r2SCAN meta-GGA gives Cd5ZnS2Te4 [P3m1] (remark: without LO-TO splitting) a highest-frequency Γ mode without LO–TO splitting of 306 1/cm. SevenNet-0 (machine-learned potential) gives BaAg2SnSe3Te [P1] (-3% biaxial strain in the (001) plane) an average volume per atom of 29.7 Å3/atom. vdW-DF3-opt2 gives Zr2MnHg [P4/mmm] (at 7.5 GPa) a D(E) averaged from about 0.2 eV below to about 0.2 eV above EF of 0.833 states/eV per atom and a Fermi-surface average of vF of 3.273 10⁵ m/s. LAK predicts that AgCd2GaSe4 [Cm] (remark: doubtful: it includes the strain energy of another functional's geometry) has an enthalpy of formation of -0.65 eV atom⁻¹. r2SCANh predicts that In7GaSe5S3 [P3m1] (at 4.5 GPa) has a computed minimum direct band gap of 1.431 eV. DFT (PBEsol) predicts that CrPd5Te [P4/mmm] has a magnetic moment per atom of 0.00 μ_B/atom. In experiments on ScN (Fm-3m), the formation enthalpy is -75 kcal/mol (298 K). DFT (PBEsol) gives cubic ScN an enthalpy of formation of -2.12 eV atom⁻¹. HSE06 hybrid DFT predicts that BaLaO6I [P312] has a computed VBM–CBM gap of 3.78 eV. r2SCAN meta-GGA predicts that NiPtIn3 [P2/m] has a D(E) averaged from about 0.2 eV below to about 0.2 eV above EF of 0.266 states/eV per atom. DFT (PBEsol) gives TaHfW2 [Fm-3m] (on the lattice of TaNbW2) a second-order elastic constant C44 of 88.30 GPa, a Poisson's ratio from the Hill-averaged bulk and shear moduli of 0.354, a polycrystalline P-wave velocity of 4.524 km s⁻¹, a transverse sound velocity vt of the polycrystalline aggregate of 2.152 km s⁻¹ and a θD from elastic constants of 283.3 K. r2SCAN meta-GGA predicts that Hg3PI3 [Pm] (on the lattice of Hg3AsI3) has a direction-averaged hole mass mh (harmonic mean) of 0.500 m₀, a G_Hill of 6.45 GPa, a Hill-averaged Young's modulus of 16.84 GPa, a Poisson's ratio from the Hill-averaged bulk and shear moduli of 0.306 and a polycrystalline P-wave velocity of 1.900 km s⁻¹. MACE-MPA-0 (machine-learned potential) predicts that YLuC3N6 [R3] has an average volume per atom of 15.8 Å3/atom.